Relaxed structures from a DFT study of Ge on Al's site at the perfect basal screw dislocation in AlN (P63mc)

They can include metastable forms and reference structures, such as a clean host or a free molecule. Learned potentials proposed many of the starting structures, and made any amorphous part.

The defect in the perfect supercell (Al287GeN288, net moment 1 μB), relaxed in r2SCAN:
576
Lattice="16.144 -14.9349 0 16.144 14.9349 0 0 0 12.4276" pbc="T T T"
Al 14.348 -12.454 0.001
Al 12.553 -9.97 -0.001
Al 8.969 -7.485 -0.001
N 25.113 -5.584 0
Al 23.32 -4.993 -0.001
N 23.319 -3.094 0
N 28.697 -3.098 0.003
Al 19.731 -2.505 -0.001
Al 25.113 -2.506 0.001
N 19.731 -0.606 0
N 25.112 -0.606 0.001
N 30.482 -0.608 0.009
Al 17.938 -0.017 -0.001
Al 23.318 -0.018 0.001
Al 28.691 -0.016 0.004
N 17.938 1.882 0
N 23.319 1.882 0
N 28.7 1.885 0.002
Al 14.35 2.471 -0.001
Al 19.731 2.47 0
Al 25.112 2.471 0.001
N 14.349 4.371 0
N 19.732 4.37 0
N 25.113 4.37 0
Al 12.555 4.959 -0.001
Al 17.937 4.958 0.001
Al 23.32 4.957 0
N 12.554 6.858 0
N 17.938 6.858 0.002
N 23.321 6.855 0
Al 14.348 7.444 -0.001
Al 19.733 7.442 0.001
Al 8.969 7.451 -0.001
N 19.737 9.342 0
Al 12.555 9.937 0.002
Al 17.941 9.924 0.008
N 17.949 11.824 0.023
Al 14.346 12.423 0.01
Ge 1.879 0.041 0.152
Al 17.04 -7.481 1.55
Al 4.474 -0.019 1.542
N 4.481 1.887 1.536
N 9.865 1.883 1.55
Al 6.278 2.472 1.547
N 6.278 4.374 1.549
N 15.243 -13.054 1.554
Al 17.026 -12.425 1.558
N 11.658 -10.561 1.553
N 17.032 -10.535 1.556
Al 15.239 -9.958 1.553
Al 20.631 -9.962 1.551
N 9.865 -8.074 1.553
N 15.242 -8.062 1.551
N 20.629 -8.065 1.552
Al 11.658 -7.482 1.553
Al 22.423 -7.481 1.551
N 6.284 -5.594 1.553
N 11.659 -5.583 1.552
N 17.04 -5.581 1.551
N 22.423 -5.582 1.552
Al 9.865 -4.995 1.552
Al 15.246 -4.992 1.552
Al 20.629 -4.993 1.551
Al 26.009 -4.996 1.555
N 4.493 -3.121 1.562
N 9.866 -3.095 1.551
N 15.247 -3.092 1.552
N 20.629 -3.094 1.552
N 26.008 -3.096 1.556
Al 6.278 -2.506 1.551
Al 11.659 -2.505 1.551
Al 17.041 -2.505 1.552
Al 22.422 -2.506 1.554
Al 27.801 -2.508 1.558
N 0.776 -0.702 1.648
N 6.28 -0.605 1.552
N 11.66 -0.605 1.551
N 17.041 -0.605 1.553
N 22.422 -0.606 1.554
N 27.798 -0.607 1.559
Al 9.866 -0.017 1.55
Al 15.247 -0.017 1.552
Al 20.628 -0.018 1.553
Al 26.005 -0.017 1.556
Al 31.336 -0.022 1.579
N 15.246 1.883 1.552
N 20.628 1.882 1.554
N 26.008 1.882 1.554
Al 11.658 2.471 1.551
Al 17.04 2.471 1.553
Al 22.422 2.47 1.554
Al 27.801 2.474 1.555
N 11.658 4.371 1.552
N 17.04 4.37 1.554
N 22.423 4.369 1.554
Al 9.865 4.961 1.551
Al 15.246 4.958 1.554
Al 20.629 4.956 1.554
Al 26.008 4.961 1.553
N 9.864 6.861 1.552
N 15.245 6.858 1.555
N 20.63 6.855 1.554
Al 11.659 7.448 1.554
Al 17.04 7.442 1.557
Al 22.425 7.443 1.553
N 11.659 9.348 1.556
N 17.038 9.342 1.56
Al 15.235 9.916 1.559
Al 20.634 9.921 1.559
N 15.221 11.804 1.56
Al 17.016 12.365 1.58
N 17.926 -13.049 3.097
Al 14.345 -12.461 3.11
N 14.347 -10.56 3.105
N 19.728 -10.561 3.099
Al 12.553 -9.971 3.107
Al 17.937 -9.962 3.107
N 12.555 -8.072 3.106
N 17.938 -8.065 3.105
N 23.319 -8.073 3.105
Al 8.969 -7.485 3.106
Al 14.348 -7.478 3.106
Al 19.732 -7.478 3.105
N 8.97 -5.586 3.106
N 14.349 -5.58 3.106
N 19.732 -5.579 3.106
N 25.113 -5.585 3.108
Al 7.176 -4.997 3.106
Al 12.555 -4.993 3.105
Al 17.937 -4.992 3.104
Al 23.319 -4.994 3.107
N 7.176 -3.097 3.104
N 12.556 -3.093 3.104
N 17.938 -3.093 3.105
N 23.319 -3.095 3.108
N 28.694 -3.1 3.114
Al 3.587 -2.522 3.106
Al 8.969 -2.506 3.104
Al 14.35 -2.504 3.105
Al 19.732 -2.505 3.106
Al 25.112 -2.507 3.11
N 3.583 -0.623 3.099
N 8.969 -0.606 3.104
N 14.35 -0.605 3.105
N 19.732 -0.606 3.107
N 25.111 -0.607 3.111
N 30.461 -0.61 3.133
Al 1.789 -0.02 3.098
Al 7.174 -0.018 3.102
Al 12.556 -0.016 3.104
Al 17.938 -0.017 3.106
Al 23.318 -0.018 3.108
Al 28.681 -0.016 3.12
N 7.173 1.883 3.101
N 12.556 1.883 3.105
N 17.938 1.883 3.107
N 23.319 1.882 3.108
N 28.695 1.885 3.109
Al 3.581 2.472 3.093
Al 8.967 2.472 3.103
Al 14.35 2.471 3.106
Al 19.731 2.47 3.107
Al 25.112 2.471 3.108
N 8.968 4.372 3.105
N 14.349 4.371 3.108
N 19.732 4.37 3.108
N 25.113 4.371 3.107
Al 7.175 4.962 3.103
Al 12.555 4.959 3.107
Al 17.937 4.957 3.109
Al 23.319 4.958 3.108
N 12.553 6.858 3.108
N 17.937 6.856 3.111
N 23.32 6.857 3.108
Al 14.348 7.443 3.112
Al 19.733 7.44 3.11
Al 8.969 7.45 3.106
N 14.345 9.339 3.117
N 19.734 9.336 3.111
Al 12.554 9.936 3.111
Al 17.94 9.921 3.118
N 17.941 11.814 3.124
Al 14.344 12.423 3.115
N 4.479 1.88 4.648
N 15.244 -13.052 4.661
Al 17.038 -12.463 4.657
N 11.658 -10.562 4.661
N 17.039 -10.561 4.656
Al 15.246 -9.971 4.658
Al 20.627 -9.972 4.654
N 9.866 -8.074 4.66
N 15.246 -8.07 4.658
N 20.628 -8.072 4.657
Al 11.658 -7.483 4.659
Al 17.04 -7.479 4.657
Al 22.422 -7.483 4.658
N 6.279 -5.588 4.659
N 11.659 -5.583 4.658
N 17.04 -5.58 4.658
N 22.422 -5.583 4.66
Al 9.866 -4.995 4.658
Al 15.246 -4.991 4.658
Al 20.629 -4.992 4.659
Al 26.009 -4.996 4.662
N 4.485 -3.102 4.662
N 9.867 -3.095 4.657
N 15.247 -3.092 4.658
N 20.629 -3.093 4.66
N 26.008 -3.097 4.664
Al 6.278 -2.509 4.657
Al 11.659 -2.505 4.658
Al 17.041 -2.504 4.658
Al 22.423 -2.506 4.661
Al 27.801 -2.507 4.667
N 0.898 -0.604 4.673
N 6.276 -0.608 4.654
N 11.66 -0.605 4.658
N 17.041 -0.605 4.659
N 22.422 -0.606 4.662
N 27.794 -0.607 4.673
Al 4.48 -0.023 4.65
Al 9.866 -0.017 4.656
Al 15.247 -0.016 4.659
Al 20.628 -0.017 4.66
Al 26.004 -0.017 4.667
Al 31.389 -0.02 4.669
N 9.865 1.883 4.656
N 15.247 1.883 4.659
N 20.628 1.882 4.661
N 26.008 1.883 4.662
Al 6.274 2.471 4.653
Al 11.659 2.472 4.658
Al 17.041 2.471 4.66
Al 22.422 2.47 4.661
Al 27.8 2.474 4.664
N 6.276 4.372 4.656
N 11.659 4.372 4.66
N 17.04 4.37 4.662
N 22.422 4.369 4.661
Al 9.865 4.961 4.658
Al 15.246 4.958 4.662
Al 20.629 4.957 4.662
Al 26.008 4.961 4.661
N 9.865 6.861 4.66
N 15.246 6.856 4.664
N 20.63 6.855 4.663
Al 11.659 7.449 4.662
Al 17.04 7.444 4.666
Al 22.423 7.447 4.66
N 11.658 9.349 4.665
N 17.038 9.342 4.67
Al 15.247 9.936 4.665
Al 20.629 9.934 4.662
N 15.246 11.837 4.667
Al 17.041 12.429 4.667
N 17.937 -13.052 6.21
Al 14.349 -12.461 6.214
N 14.349 -10.561 6.212
N 19.73 -10.561 6.208
Al 12.555 -9.972 6.213
Al 17.937 -9.97 6.207
N 12.556 -8.072 6.212
N 17.937 -8.07 6.209
N 23.319 -8.073 6.211
Al 8.968 -7.485 6.213
Al 14.349 -7.481 6.211
Al 19.731 -7.481 6.21
N 8.969 -5.585 6.212
N 14.35 -5.582 6.211
N 19.731 -5.581 6.212
N 25.113 -5.584 6.216
Al 7.176 -4.997 6.212
Al 12.556 -4.993 6.211
Al 17.938 -4.991 6.211
Al 23.319 -4.994 6.213
N 7.176 -3.097 6.21
N 12.557 -3.094 6.211
N 17.938 -3.092 6.212
N 23.319 -3.095 6.215
N 28.702 -3.095 6.219
Al 3.588 -2.508 6.213
Al 8.969 -2.506 6.21
Al 14.35 -2.504 6.211
Al 19.732 -2.504 6.213
Al 25.113 -2.507 6.217
N 3.588 -0.607 6.209
N 8.97 -0.606 6.209
N 14.351 -0.605 6.212
N 19.731 -0.605 6.214
N 25.112 -0.607 6.22
N 30.498 -0.605 6.229
Al 1.794 -0.018 6.224
Al 7.176 -0.017 6.205
Al 12.558 -0.016 6.21
Al 17.938 -0.017 6.213
Al 23.318 -0.018 6.216
Al 28.702 -0.017 6.221
N 7.173 1.883 6.206
N 12.556 1.884 6.211
N 17.937 1.882 6.214
N 23.319 1.882 6.215
N 28.7 1.883 6.216
Al 3.587 2.473 6.205
Al 8.968 2.473 6.209
Al 14.35 2.472 6.213
Al 19.731 2.47 6.214
Al 25.112 2.471 6.216
N 8.968 4.373 6.211
N 14.35 4.371 6.215
N 19.731 4.369 6.215
N 25.112 4.371 6.214
Al 7.174 4.962 6.209
Al 12.556 4.961 6.213
Al 17.938 4.958 6.216
Al 23.319 4.959 6.214
N 12.556 6.861 6.215
N 17.938 6.858 6.218
N 23.32 6.859 6.213
Al 14.35 7.45 6.217
Al 19.731 7.447 6.215
Al 8.969 7.451 6.213
N 19.731 9.347 6.214
N 14.351 9.35 6.22
Al 12.557 9.94 6.217
Al 17.937 9.939 6.22
N 17.937 11.841 6.225
Al 14.353 12.429 6.222
N 15.247 -13.048 7.769
Al 17.041 -12.458 7.759
N 11.658 -10.563 7.766
N 17.04 -10.558 7.759
Al 15.246 -9.969 7.764
Al 20.629 -9.97 7.76
N 9.866 -8.074 7.766
N 15.246 -8.069 7.765
N 20.629 -8.07 7.762
Al 11.658 -7.482 7.765
Al 17.04 -7.476 7.761
Al 22.423 -7.482 7.764
N 6.279 -5.588 7.766
N 11.66 -5.583 7.764
N 17.04 -5.578 7.763
N 22.422 -5.583 7.766
Al 9.866 -4.995 7.764
Al 15.246 -4.99 7.764
Al 20.629 -4.992 7.764
Al 26.011 -4.995 7.769
N 4.486 -3.098 7.764
N 9.868 -3.096 7.762
N 15.247 -3.092 7.765
N 20.629 -3.093 7.766
N 26.013 -3.095 7.77
Al 6.281 -2.508 7.763
Al 11.661 -2.505 7.764
Al 17.041 -2.504 7.766
Al 22.422 -2.505 7.768
Al 27.808 -2.506 7.773
N 0.905 -0.601 7.797
N 6.282 -0.607 7.759
N 11.663 -0.605 7.763
N 17.041 -0.605 7.766
N 22.421 -0.606 7.769
N 27.809 -0.606 7.777
Al 4.489 -0.016 7.756
Al 9.871 -0.016 7.759
Al 15.247 -0.017 7.766
Al 20.628 -0.017 7.768
Al 26.013 -0.018 7.771
Al 31.397 -0.013 7.781
N 4.484 1.885 7.761
N 9.866 1.884 7.762
N 15.247 1.883 7.766
N 20.628 1.882 7.768
N 26.01 1.882 7.769
Al 6.279 2.474 7.76
Al 11.66 2.473 7.764
Al 17.04 2.471 7.767
Al 22.422 2.47 7.768
Al 27.802 2.472 7.769
N 6.278 4.374 7.763
N 11.659 4.373 7.766
N 17.04 4.37 7.768
N 22.422 4.369 7.767
Al 9.866 4.962 7.764
Al 15.247 4.961 7.768
Al 20.628 4.958 7.767
Al 26.009 4.961 7.767
N 9.866 6.862 7.766
N 15.247 6.861 7.77
N 20.629 6.856 7.767
Al 22.422 7.447 7.766
Al 11.66 7.451 7.769
Al 17.041 7.45 7.771
N 11.661 9.352 7.771
N 17.042 9.352 7.775
Al 15.249 9.941 7.773
Al 20.629 9.936 7.766
N 15.251 11.842 7.777
Al 17.045 12.431 7.782
N 17.937 -13.042 9.316
Al 14.345 -12.458 9.319
N 14.345 -10.558 9.317
N 19.73 -10.554 9.315
Al 12.553 -9.97 9.318
Al 17.938 -9.953 9.306
N 12.555 -8.071 9.318
N 17.94 -8.058 9.312
N 23.319 -8.071 9.318
Al 8.969 -7.486 9.319
Al 14.347 -7.476 9.316
Al 19.733 -7.474 9.314
N 8.971 -5.586 9.318
N 14.349 -5.578 9.317
N 19.732 -5.577 9.318
N 25.113 -5.584 9.321
Al 7.178 -4.999 9.318
Al 12.555 -4.992 9.318
Al 17.937 -4.992 9.318
Al 23.32 -4.993 9.319
N 7.181 -3.1 9.314
N 12.556 -3.093 9.318
N 17.937 -3.093 9.319
N 23.32 -3.094 9.32
N 28.708 -3.092 9.328
Al 3.596 -2.511 9.32
Al 8.972 -2.507 9.316
Al 14.35 -2.504 9.319
Al 19.731 -2.505 9.32
Al 25.113 -2.506 9.322
N 3.599 -0.607 9.311
N 8.981 -0.607 9.311
N 14.35 -0.605 9.319
N 19.731 -0.606 9.321
N 25.113 -0.606 9.323
N 30.514 -0.601 9.344
Al 1.814 -0.003 9.344
Al 7.193 -0.016 9.304
Al 12.557 -0.016 9.318
Al 17.937 -0.017 9.32
Al 23.319 -0.017 9.321
Al 28.709 -0.017 9.33
N 7.178 1.885 9.312
N 12.556 1.883 9.318
N 17.937 1.882 9.32
N 23.319 1.882 9.321
N 28.7 1.882 9.322
Al 3.588 2.481 9.315
Al 8.971 2.474 9.316
Al 14.35 2.472 9.319
Al 19.731 2.47 9.321
Al 25.113 2.471 9.322
N 8.969 4.374 9.318
N 14.35 4.371 9.321
N 19.731 4.37 9.321
N 25.113 4.371 9.32
Al 7.176 4.963 9.316
Al 12.556 4.962 9.32
Al 17.937 4.958 9.321
Al 23.32 4.958 9.32
N 12.557 6.862 9.322
N 17.937 6.857 9.323
N 23.321 6.857 9.319
Al 19.73 7.443 9.319
Al 8.969 7.452 9.319
Al 14.351 7.451 9.323
N 19.729 9.341 9.316
N 14.353 9.353 9.327
Al 12.559 9.941 9.325
Al 17.939 9.941 9.328
N 17.94 11.848 9.341
Al 14.36 12.432 9.333
Al 17.019 -12.409 10.834
N 17.027 -10.519 10.848
Al 4.53 -0.021 10.836
N 15.244 -13.042 10.873
N 11.659 -10.562 10.873
Al 15.235 -9.953 10.867
Al 20.633 -9.958 10.864
N 9.866 -8.074 10.873
N 15.24 -8.058 10.871
N 20.63 -8.062 10.867
Al 11.658 -7.482 10.872
Al 17.039 -7.48 10.87
Al 22.424 -7.479 10.871
N 6.286 -5.596 10.872
N 11.66 -5.582 10.872
N 17.04 -5.58 10.871
N 22.423 -5.58 10.873
Al 9.866 -4.995 10.872
Al 15.246 -4.992 10.872
Al 20.629 -4.993 10.873
Al 26.01 -4.995 10.875
N 4.499 -3.131 10.854
N 9.866 -3.095 10.871
N 15.247 -3.092 10.872
N 20.629 -3.093 10.873
N 26.01 -3.095 10.876
Al 6.284 -2.512 10.867
Al 11.659 -2.504 10.872
Al 17.041 -2.505 10.873
Al 22.422 -2.506 10.874
Al 27.803 -2.506 10.878
N 6.312 -0.61 10.852
N 11.661 -0.605 10.872
N 17.041 -0.605 10.873
N 22.422 -0.606 10.875
N 27.802 -0.606 10.877
Al 9.868 -0.017 10.87
Al 15.247 -0.017 10.873
Al 20.628 -0.018 10.874
Al 26.009 -0.017 10.876
Al 31.4 -0.003 10.906
N 4.486 1.882 10.867
N 9.866 1.883 10.87
N 15.246 1.883 10.873
N 20.628 1.882 10.874
N 26.01 1.882 10.875
Al 6.283 2.474 10.867
Al 11.659 2.472 10.872
Al 17.04 2.47 10.874
Al 22.422 2.47 10.874
Al 27.802 2.474 10.875
N 6.279 4.375 10.868
N 11.659 4.372 10.873
N 17.04 4.37 10.875
N 22.423 4.37 10.874
Al 9.866 4.962 10.872
Al 15.247 4.958 10.874
Al 20.629 4.958 10.874
Al 26.009 4.961 10.874
N 9.865 6.862 10.873
N 15.248 6.858 10.875
N 20.63 6.857 10.873
Al 17.041 7.446 10.876
Al 22.426 7.442 10.873
Al 11.659 7.45 10.874
N 17.043 9.347 10.88
N 11.659 9.35 10.876
Al 15.251 9.941 10.881
Al 20.636 9.916 10.865
N 15.261 11.848 10.888
Al 17.06 12.43 10.909
N 0.942 -0.577 10.955
N 17.916 -12.895 12.387
N 14.349 -10.554 12.425
N 19.74 -10.534 12.419
Al 17.933 -9.972 12.417
N 12.554 -8.07 12.426
N 17.936 -8.068 12.423
N 23.318 -8.071 12.425
Al 14.345 -7.474 12.426
Al 19.73 -7.481 12.424
N 8.971 -5.586 12.426
N 14.348 -5.577 12.426
N 19.731 -5.581 12.425
Al 7.176 -4.999 12.426
Al 12.554 -4.991 12.426
Al 17.937 -4.993 12.425
N 7.176 -3.098 12.425
N 12.556 -3.093 12.425
N 17.938 -3.093 12.426
Al 3.618 -2.568 12.418
Al 8.969 -2.506 12.425
Al 14.35 -2.505 12.426
N 3.723 -0.699 12.367
N 8.972 -0.607 12.425
N 14.35 -0.605 12.426
Al 7.178 -0.02 12.423
Al 12.556 -0.017 12.425
N 7.175 1.883 12.421
N 12.556 1.883 12.426
Al 3.6 2.512 12.414
Al 8.969 2.472 12.424
N 8.968 4.372 12.425
Al 7.175 4.963 12.424
N 14.347 9.341 12.426
